Compound	Case	Functional	Remark	Result
CoSi2	open step edge parallel to [11-2] between (111) terraces, CaF2 structure, single-trilayer step on unreconstructed (153) vicinal, complete Si/Co/Si terraces of width 5.6 Å, next-to-lowest-energy PBEsol edge termination at the center of the chemical potential window, 5-coordinate Si as its least coordinated site, stoichiometry preserved	RPBE on rescaled PBEsol geometries	such dipoles came out smaller than the few measured ones	step dipole moment per repeat unit (positive when it reduces the work function) 0.227 D
gas-phase dissociation AlCl3(thf)⁻ (in loosely held pieces) → AlCl2(thf) + Cl⁻	thf: tetrahydrofuran	ωB97M-V//ωB97X-D3(BJ)	not checked against measurements; the ion is at best metastable; a dipole-bound anion wouldn't show in this basis	dissociation energy at 0 K 1.88 eV